Simulation summary

| Compound | Symmetry | Method | Computed Eg [eV] |
|---|---|---|---|
| ordered Ba0.25Sr0.75O | Pm-3m, cubic | HSE06 | 3.9 |